First-principles data

Calculations on C40 WSi2 (ε_[1-100] = -0.8%, uniaxial) with r2SCAN meta-GGA yield an E(ε) − E(0) of 1.143 meV/atom and a uniaxial stress σ (positive in tension) of -3.419 GPa.

Calculations on Sc4Au3Cu in P4/mmm (+0.75% biaxial strain in the (001) plane) with DFT (PBEsol) (remark: doubtful) yield an E(ε) − E(0) of 0.927 meV/atom.

With MACE-MPA-0 (machine-learned potential), we obtain for cubic RhCoMnHf in F-43m (ε_[001] = +1%, uniaxial) an E(ε) − E(0) of 0.389 meV/atom and a uniaxial stress σ (positive in tension) of 0.820 GPa.

Calculations on cubic InFeRuNb in F-43m ((001) in-plane biaxial strain of +3%) with HSE06 hybrid DFT yield an E(ε) − E(0) of 31.15 meV/atom and a half-trace of the in-plane stress tensor (compression negative) of 10.75 GPa.

Calculations on alpha-Bi2SeO5 ((010) in-plane biaxial strain of +1.5%) with PET-OMat-S+D3(BJ) (machine-learned potential) yield an E(ε) − E(0) of 2.107 meV/atom and a half-trace of the in-plane stress tensor (compression negative) of 1.346 GPa.

Calculations on tetragonal AlIn3As2Sb2 in P-4m2 (ε_[100] = +1.2%, uniaxial) with r2SCAN meta-GGA yield an E(ε) − E(0) of 0.968 meV/atom and a uniaxial stress σ (positive in tension) of 0.874 GPa.

With PET-OMat-S (machine-learned potential), we obtain for orthorhombic Au5Nb in Cmmm ((001) in-plane biaxial strain of +1%) an E(ε) − E(0) of 1.005 meV/atom and a half-trace of the in-plane stress tensor (compression negative) of 0.873 GPa.

Calculations on Pt5Pd2Zn in I4/mmm (+2.4% biaxial strain in the (100) plane) with r2SCAN meta-GGA (remark: doubtful) yield an E(ε) − E(0) of 10.11 meV/atom.